Computed values

CF3CHO adsorbate on Ru(0001) by rev-vdW-DF2 → shortest bond from adsorbate O to surface Ru 2.14 Å, shortest bond from adsorbate C to surface Ru 2.13 Å, O-C bond length within the adsorbate 1.42 Å, C-H bond length within the adsorbate 1.11 Å, C-C bond length within the adsorbate 1.52 Å, longest C-F bond length within the adsorbate 1.39 Å
(0001) face of alpha-quartz SiO2 bearing 9.7 geminal silanols per square nanometer, etch step (*O)SiF3 + NH3(g) → *OH + SiF3(NH2)(g) (NH3 breaking the last Si-O back bond; once the site has reacted with 1 HF), 1.44 nm² cell by HSE06-D3(BJ)//r2SCAN+rVV10 → calculated gap of the thin slab with its surface states (before the step) 7.45 eV, highest occupied level of the slab (before the step, relative to vacuum) -9.12 eV, lowest unoccupied level of the slab (before the step, relative to vacuum) -1.66 eV, calculated gap of the thin slab with its surface states (after the step, with any gaseous product gone) 7.26 eV, highest occupied level of the slab (after the step, with any gaseous product gone, relative to vacuum) -8.94 eV, lowest unoccupied level of the slab (after the step, with any gaseous product gone, relative to vacuum) -1.69 eV
reduced-density amorphous InGaZnO4 (ρ = 4.75 g cm⁻³), Zn atom (bonded to 4 O; 2.26 Å from the defect) at an O vacancy holding one H (charge -1; as H on metal; the missing O was bonded to 1 In, 1 Ga and 2 Zn; nearest metals Zn at 1.7 Å, Ga at 2.0 Å, Zn at 2.3 Å, In at 2.5 Å and Zn at 3.2 Å) by r2SCAN (remark: not checked against measurements; a learned potential made the glass; it may ionize in a larger cell; metals trap two of the electrons, and in HSE06 such forms are almost never as stable as charge +1; without the cell's charged background, about 0.2 eV higher per unit of positive charge; with the core hole its sign may differ) → initial-state Zn 1s binding-energy shift (relative to its element's mean in the defect-free film) -0.05 eV, initial-state Zn 1s binding-energy shift (relative to the same atom without the defect) -0.32 eV
monoclinic HfO2 [P21/c], interstitial B, net spin 1 μB at charge +2 and 0 μB at charge +1, in a metastable form at charge +2 by HISS (remark: one charge is never the lowest (negative U); the host also self-traps holes; such values missed their lab check) → emission width at 0 K (hole capture at charge +1) 0.62 eV
clean Si(001)-(2×1), reaction SiCl4(g) → SiCl3* + Cl* (dissociative adsorption; the two halves go to the two atoms of one dimer) at whichever two nearby dimer atoms give the lowest path (bare Si and bare Si), 2.36 nm² cell by transition-state theory on r2SCAN+rVV10 (remark: this method missed its lab check on barriers) → log10 of the rate of crossing the barrier in s⁻¹ (from the gas at 1 Torr, per free site, 400 °C) 1.8, log10 of the rate of crossing the barrier in s⁻¹ (from the gas at 1 Torr, per free site, 600 °C) 1.8, log10 of the rate of crossing the barrier in s⁻¹ (from the gas at 1 Torr, per free site, 800 °C) 1.8, log10 of the rate of crossing the barrier in s⁻¹ (from the gas at 1 Torr, per free site, 1000 °C) 1.9, log10 of the rate constant of crossing the barrier in s⁻¹ (from the adsorbed state, 400 °C) 9.8, log10 of the rate constant of crossing the barrier in s⁻¹ (from the adsorbed state, 600 °C) 10.3
zincblende boron nitride, H-O pair (H(i)–O(N)), in its lowest form at each charge by HSE06 (remark: the pair may not be bound; not checked against measurements) → transition level above valence band (+2/0) 2.46 eV, pressure coefficient of the transition level's height above the valence band (+2/0) -1 meV/GPa, pressure coefficient of the transition level's depth below the conduction band (+2/0) 5 meV/GPa
an adlayer of MoCp on Mo(321), 1.11 nm² cell by r2SCAN+rVV10//rev-vdW-DF2 (remark: not checked against measurements; at best metastable in rev-vdW-DF2; lies above a mixture of thinner and denser layers in rev-vdW-DF2) → mean formation energy per adsorbate (5.4 per nm², against Mo(s), CH4(g) and H2(g)) 6.48 eV
S-site I in free-standing 1T-HfS2 single layer by dielectric-dependent range-separated hybrid r2SCAN → most stable charge with Fermi level in mid gap 1 e, highest stable charge 1 e, lowest stable charge 0.00 e
CaTiO3 (perovskite), stress-free, space group Pnma, pseudocubic axes a ≤ b ≤ c, single domain at 0 K and fixed strain by PBEsol (remark: the same calculation in r2SCAN+rVV10 missed its lab check; a very soft mode makes the permittivity uncertain along one axis; functionals disagree over twofold along one direction; the soft mode is very sensitive to the pseudopotentials; its symmetry isn't settled; r2SCAN+rVV10 overestimates undoped CaTiO3's permittivity) → lower bound on the mean static permittivity 1200, static permittivity along a 495, lower bound on the static permittivity along b 1600, lower bound on the static permittivity along c 1600
gaseous SnCl2(OEt)⁺, singlet, cation of: dichloro(ethoxo)tin by ωB97X-D3(BJ) (remark: the ion is at best metastable) → shortest Sn-Cl distance (center to ligand) 2.217 Å, longest Sn-Cl distance (center to ligand) 2.228 Å, Sn-O distance 1.879 Å, Cl-Sn-Cl angle 119 degrees, smallest Cl-Sn-O angle 117 degrees, largest Cl-Sn-O angle 124 degrees
reaction Ir(MeCp)(cod)* + O* → Ir(cod)* + cyclo[C(CH3)(O)CHCHCHCH]* on Ir(211) precovered with 7.7 O per nm², 1.82 nm² cell, cod: 1,5-cyclooctadiene by harmonic transition-state theory on RPBE//rev-vdW-DF2 (remark: an adsorbed state may be short-lived; the path may rise further; the barrier may be too low, as DFT didn't follow the whole path; only an estimate, as no saddle converged; may be too fast, as any rise to the separated fragments isn't counted) → log10 of the forward rate constant in s⁻¹ (200 °C, per site at unit coverages) -32.7, log10 of the forward rate constant in s⁻¹ (300 °C, per site at unit coverages) -25.2, log10 of the forward rate constant in s⁻¹ (400 °C, per site at unit coverages) -19.9
reactant complex of the gas-phase reaction MoOF4 + cyclo[NHSiH2NHSiH2] → Mo(cyclo[NSiH2NHSiH2])(OH)F4, singlet; second reactant: a molecular model of a silazane ring of two Si; surface modeled: silicon nitride by ωB97X-D3(BJ) (remark: a structure keeps a stray imaginary mode) → entropy at 298 K and 1 bar relative to the separated reactants -171.8 J/(mol K)